## Na3HfRuO6 (#167)
r2SCAN meta-GGA results
largest atomic moment: 1.53 μB
magnetisation: 0.00 T
lead of parallel spins over the best other order: -26 meV per magnetic atom

## Mg5CrAs4 (#12)
r2SCAN+rVV10 results
largest atomic moment: 3.62 μB
magnetisation: 0.00 T
lead of parallel spins over the best other order: -19 meV per magnetic atom

## Co2Ni3In (#164)
r2SCAN meta-GGA results
remark: the magnetic order is undecided
largest atomic moment: 2.14 μB
magnetisation: 0.78 T
size of the spin polarisation at Fermi level: 49 %
lead of parallel spins over the best other order: 0.0 meV per magnetic atom

## ZrV2O5 (#15)
r2SCAN+U results
largest atomic moment: 1.47 μB
magnetisation: 0.00 T
lead of parallel spins over the best other order: -1 meV per magnetic atom

## Sr3PtN2S2 (#8)
r2SCAN meta-GGA results
largest atomic moment: 0.32 μB
magnetisation: 0.01 T
size of the spin polarisation at Fermi level: 5 %
lead of parallel spins over the best other order: 9 meV per magnetic atom

## Mg2VSe4F (#12)
r2SCAN+rVV10 results
largest atomic moment: 2.05 μB
magnetisation: 0.00 T
lead of parallel spins over the best other order: -14 meV per magnetic atom

## La3Si3Sb (#63)
r2SCAN meta-GGA results
remark: the magnetic order is undecided
largest atomic moment: 0.14 μB
size of the spin polarisation at Fermi level: 14 %

## La3Ag3Al2 (Pmm2)
r2SCAN meta-GGA results
remark: the magnetic order is undecided
largest atomic moment: 0.14 μB
magnetisation: 0.02 T
size of the spin polarisation at Fermi level: 1 %
lead of parallel spins over the best other order: 0.0 meV per magnetic atom

## MnTiIrO6 (#31)
r2SCAN+U results
largest atomic moment: 3.07 μB
magnetisation: 0.25 T
lead of parallel spins over the best other order: 6 meV per magnetic atom

## Cu2Co3O4 (Pc)
r2SCAN+U results
largest atomic moment: 2.45 μB
magnetisation: 0.00 T
lead of parallel spins over the best other order: -80 meV per magnetic atom

## Ag2SiO3(O2) (P21)
r2SCAN meta-GGA results
largest atomic moment: 0.57 μB
magnetisation: 0.00 T
lead of parallel spins over the best other order: -8 meV per magnetic atom

## CoNiIn3 (C222)
DFT-LDA results
remark: the magnetic order is undecided
largest atomic moment: 0.82 μB
magnetisation: 0.11 T
size of the spin polarisation at Fermi level: 53 %
lead of parallel spins over the best other order: 0.0 meV per magnetic atom

## Cu2ZnMn(AsO4)2 (#1)
r2SCAN+U results
largest atomic moment: 4.06 μB
magnetisation: 0.00 T
lead of parallel spins over the best other order: -1 meV per magnetic atom

## cubic tetranickel nitride
r2SCAN meta-GGA results
remark: the magnetic order is undecided
largest atomic moment: 1.00 μB
magnetisation: 0.19 T
size of the spin polarisation at Fermi level: 42 %
lead of parallel spins over the best other order: -21 meV per magnetic atom

## BaLa3O3 (#221)
r2SCAN meta-GGA results
remark: the magnetic order is undecided
largest atomic moment: 0.09 μB
magnetisation: 0.08 T
size of the spin polarisation at Fermi level: 15 %

## SrNb (#57)
r2SCAN meta-GGA results
remark: the magnetic order is undecided
largest atomic moment: 0.07 μB
magnetisation: 0.01 T

## SrMo2O4 (P4/mmm)
r2SCAN+rVV10 results
largest atomic moment: 0.73 μB
magnetisation: 0.00 T
size of the spin polarisation at Fermi level: 0.00 %
lead of parallel spins over the best other order: -48 meV per magnetic atom

## BiFe3O6 (#7)
r2SCAN+U results
largest atomic moment: 3.92 μB
magnetisation: 0.00 T
lead of parallel spins over the best other order: -219 meV per magnetic atom

## Fe5Si3 (#55)
r2SCAN meta-GGA results
remark: the magnetic order is undecided
largest atomic moment: 2.48 μB
magnetisation: 0.00 T
size of the spin polarisation at Fermi level: 0.00 %
lead of parallel spins over the best other order: -2 meV per magnetic atom
observed: Fe5Si3 (Mn5Si3 type, P63/mcm): ordered moment 1.55 μB (for Fe, other of two inequivalent Fe sites); Fe5Si3 (P63/mcm): saturation magnetisation 0.75 T

## YSnVS5 (#12)
r2SCAN+rVV10 results
remark: the magnetic order is undecided
largest atomic moment: 1.66 μB
magnetisation: 0.14 T
size of the spin polarisation at Fermi level: 2 %
lead of parallel spins over the best other order: 0.0 meV per magnetic atom

## NbMn2C2 (#147)
r2SCAN+rVV10 results
largest atomic moment: 2.23 μB
magnetisation: 0.90 T
size of the spin polarisation at Fermi level: 4 %

## Mn3Fe3Si2B (#189)
r2SCAN meta-GGA results
largest atomic moment: 2.93 μB
magnetisation: 1.74 T
size of the spin polarisation at Fermi level: 43 %
lead of parallel spins over the best other order: 28 meV per magnetic atom

## Ca2La6YNi3N9 (#12)
r2SCAN meta-GGA results
remark: the magnetic order is undecided
largest atomic moment: 0.60 μB
magnetisation: 0.07 T
size of the spin polarisation at Fermi level: 86 %
lead of parallel spins over the best other order: 3 meV per magnetic atom

## La2Cr2B3 (P-3m1)
r2SCAN meta-GGA results
largest atomic moment: 2.68 μB
magnetisation: 0.00 T
size of the spin polarisation at Fermi level: 0.00 %
lead of parallel spins over the best other order: -11 meV per magnetic atom